DFT results

## bare Cu(111), ordered monolayer of the phosphonic acid C18H39O3P (R-PO(OH)2 → RPO3* + H2, R = octadecyl), 5.21 molecules per nm², 2 per cell
rev-vdW-DF2 results
remark: this kind of calculation missed its lab check; such changes were mostly too negative; includes a rearrangement of the surface
change in work function on coating: -0.59 eV